formula & system & functional & remark & result \\
\hline
an extra N atom in amorphous TiN & mean over cells, without zero-point energy & DFT (r2SCAN) & not checked against measurements; exchange with the host's own atoms wasn't searched, and may be easier; for H in metallic glasses such barriers are mostly above the measured ones; a learned potential made the glass & permeation activation energy (per atom, referenced to gas-phase N2) 1.25 eV \\
additional N atom in a-W36Si14N50 & mean over cells, without zero-point energy & RPBE on rescaled r²SCAN geometries & not checked against measurements; an unconverged hop may be higher; one hop may have a higher saddle; leaves out a cell with no converged saddle; exchange with the host's own atoms wasn't searched, and may be easier; for H in metallic glasses such barriers are mostly above the measured ones; a learned potential made the glass & permeation activation energy (per atom, referenced to gas-phase N2) 2.13 eV; diffusion barrier 3.16 eV \\
additional C atom in a-Mo2C & in one cell, at the highest saddle of the easiest endless path, with nearby atoms Mo 1.91, Mo 1.98, Mo 2.14, Mo 2.15, C 2.18 Å away, without zero-point energy & RPBE on rescaled r²SCAN geometries & not checked against measurements; exchange with the host's own atoms wasn't searched, and may be easier; for H in metallic glasses such barriers are mostly above the measured ones; a learned potential made the glass & activation energy of permeability per atom relative to diamond 2.12 eV; diffusion barrier 2.64 eV \\
additional Cl atom in a-Ru72B28 & in one cell, at the highest saddle of the easiest endless path, with nearby atoms Ru 2.16, Ru 2.16, Ru 2.19, Ru 2.67 Å away, without zero-point energy & DFT (r2SCAN) & not checked against measurements; one hop may have a higher saddle; for H in metallic glasses such barriers are mostly above the measured ones; a learned potential made the glass & permeation activation energy (per atom, referenced to gas-phase Cl2) 4.58 eV \\